Simulation summary

Cu₂La₂Te₃Se (space group P-1) by DFT-r2SCAN => modulus of elasticity in shear 26 GPa, Young's modulus 65 GPa
Th3Ir3O11 (space group Pn-3) by DFT-r2SCAN => modulus of elasticity in shear 46 GPa, Young's modulus 130 GPa
OsAs₄ (space group P2₁/c) by r2SCAN+rVV10 => modulus of elasticity in shear 86 GPa, Young's modulus 212 GPa
β-Mo₂ZrO₈ by DFT-r2SCAN => modulus of elasticity in shear 42 GPa, Young's modulus 111 GPa
MgBaSiO₄ (space group P6₃) by DFT-r2SCAN => modulus of elasticity in shear 36 GPa, Young's modulus 93 GPa
Na2HfGeO5 (space group P4/nmm) by r2SCAN+rVV10 => modulus of elasticity in shear 46 GPa, Young's modulus 119 GPa
IrCoBaAs₂ (space group P4/nmm) by DFT-r2SCAN => modulus of elasticity in shear 46 GPa, Young's modulus 118 GPa
EuHfS3 (space group Pnma) by DFT-r2SCAN => modulus of elasticity in shear 43 GPa, Young's modulus 109 GPa
KMgH₆B (space group Cmcm) by DFT-r2SCAN => modulus of elasticity in shear 6 GPa, Young's modulus 17 GPa
ReVSi₄ (space group P6₄22) by DFT-r2SCAN => modulus of elasticity in shear 166 GPa, Young's modulus 400 GPa
Re₂WTi (space group Fm-3m) by DFT-PBEsol => modulus of elasticity in shear 155 GPa, Young's modulus 399 GPa
SmI₃ (space group Cmcm) by r2SCAN+rVV10 => modulus of elasticity in shear 12 GPa, Young's modulus 31 GPa